SnSi3 in C2/m, #12 was studied in LDA, where its volume per atom equals 22.4 Å^3/atom. AlIn5PNAs3Sb in P1, #1 was studied in PBE, where its volume per atom equals 26.3 Å^3/atom. Within PBE+D3(BJ), Ta2Se5 in C2/m is found to have a volume per atom of 21.5 Å^3/atom. Ba4Zr2TiNbO12 in I4/mmm, #139 was studied in SevenNet-0 (machine-learned potential), where its volume per atom equals 14.6 Å^3/atom. Within PET-OMat-S (machine-learned potential), CuFeOSe in P3m1, #156 (remark: not the ground state) is found to have a volume per atom of 16.7 Å^3/atom. BiSbS2I2 in Pmc21 was studied in PBE+D3(BJ), where its volume per atom equals 29.3 Å^3/atom. Within PBEsol, SnC2Si5 in Cm, #8 is found to have a volume per atom of 15.0 Å^3/atom. Within LDA, Y3BiCl12 in Im-3m, #229 is found to have a volume per atom of 35.2 Å^3/atom.